Computed values

According to PBEsol, an isolated C adatom on Ru(10-10) has a d_min(adatom–Ru) at the lowest-energy adsorption site of 1.96 Å, a Δz from the clean surface's topmost atom, at the most stable binding site of 0.68 Å, a Bader charge at the preferred adsorption site of -0.67 e and an absolute Hirshfeld spin moment of the adatom at its most stable site of 0.00 μB. According to rev-vdW-DF2, a F adatom on bare RuO2(110) has a d_TS(ad–Ru), shortest, lowest-barrier hop of 2.23 Å, a z_TS − z_top(clean) for the lowest-barrier hop of 0.52 Å, a Bader charge at the saddle point of the lowest-barrier hop of -0.63 e and a Hirshfeld spin moment (absolute value) of the diffusing adatom at the top of the lowest hopping barrier of 0.00 μB.